DFT results

At the r2SCAN meta-GGA level, the (001) surface of YTi4N6 (Cmcm) (ending in N over Ti) shows a workfunction of 4.31 eV.
According to r2SCAN meta-GGA, Ti5Al2C3 MAX phase(0001) (outermost layer Ti, subsurface C) has a workfunction of 4.72 eV.